First-principles data

Compound & Case & Functional & Remark & Result \\
\hline
normal Si–O bond near the interface of SiO$_2$ with the polar faces of Al$_{0.25}$Ga$_{0.75}$N & 1.4 Å into the amorphous SiO2 from interface 2, the N face, (000-1), of Al0.25Ga0.75N against SiO2, total charge 0, reaction: Si-O + H2 → Si-H + H-O & HSE06 & one path at one site in one model; the bonds that change differ from those named; the reactants have a lower arrangement; not checked against measurements & forward reaction barrier 2.87 eV \\
•Si≡C3 defect near the interface of SiO$_2$ on polar-face 4H-SiC in model 3 & 0.6 Å into the 4H-SiC from interface 1, the Si face, (0001), of 4H-SiC against SiO2, total charge 0, reaction: Si-H → bare Si + H on a nearby anion & HSE06 & one path at one site in one model; this method missed its lab check & forward reaction barrier 3.27 eV; reverse activation energy 0.08 eV; ΔE$_{rxn}$ 3.19 eV \\
near-interface O vacancy in the La-doped HfO$_2$/SiO$_2$/Si(001) gate stack & 1.0 Å into the amorphous HfO2 from interface 2, the first interface of SiO2 with HfO2, total charge 0, reaction: the O vacancy + H2 → 2 H on its cations & HISS & one path at one site in one model; not checked against measurements & forward reaction barrier 0.59 eV; reverse activation energy 1.28 eV; ΔE$_{rxn}$ -0.69 eV \\
an O vacancy near the interface of amorphous HfO2 on amorphous SiO2 (model 2) & 5.3 Å into the amorphous SiO2 from interface 1, total charge 0, reaction: Si-Si + H2O → Si-OH + H-Si & r²SCAN+rVV10 & one path at one site in one model; not checked against measurements & forward reaction barrier 0.98 eV; reverse activation energy 2.79 eV; ΔE$_{rxn}$ -1.81 eV \\